DFT-r2SCAN predicts that In6NP2As3 in P3m1 ((0001) plane strained biaxially by +2%) has a lattice strain Δd/d0 of the (0001) planes of -1.145 %.
vdW-DF3-opt2 predicts that CaCdAl8O14 in C2 (uniaxial [010] strain of -0.75%) has a calculated smallest direct gap of 3.332 eV.
DFT-HSE06 predicts that LiSe in Immm has a calculated Eg of 0.0 eV.
DFT-PBEsol predicts that GaAl2As2Sb in I-4m2 has an incompressibility of 64 GPa.
DFT-r2SCAN predicts that TaAu4 in C2/m has an E_form of 0.0 eV per atom.
DFT (LDA) gives ordered ZnSe0.25Te0.75 in R3m a Debye temperature ΘD from the average sound velocity of 243.0 K.
TPSS gives W3Ru in Pm-3n a N(E) within ~0.2 eV of EF of 1.063 states/eV per atom.
DFT-r2SCAN predicts that AuSi in Immm (remark: without LO-TO splitting) has a highest Γ-point phonon frequency of 416 1/cm.
DFT-PBEsol predicts that Hf3TiRu2Pt2Sb4 in C2 has a polycrystalline longitudinal elastic wave velocity vl of 4.633 km/s, a vt (polycrystal) of 2.407 km/s and a Debye temperature ΘD from the average sound velocity of 294.4 K.
MACE-MPA-0 (machine-learned potential) predicts that TiGaO3 in R-3 has a V/N of 10 Å3/atom.
DFT-r2SCAN gives CdSn3Se4 in Pm-3m a calculated Eg of 0.0 eV.
HISS gives Ti2ZrNi in P4/mmm a wavenumber of the lowest-lying optical phonon at the Brillouin zone centre (negative if imaginary) of 96.93 1/cm.
mTASK gives InAsO4 in C2221 (remark: doubtful) a hole effective mass (harmonic mean over directions) of 4.554 m0.
AM05 gives Ni3In2Bi in P6/mmm a N(E) within ~0.2 eV of EF of 0.671 states/eV per atom.
BEEF-vdW gives SrTeF6 in Fm-3m (remark: doubtful: it includes the strain energy of another functional's geometry) an E_form of -2.9 eV per atom.
DFT-PBEsol gives Co2TaSi2 in I4/mmm a resistivity ρ at 300 K of 13 μΩ·cm.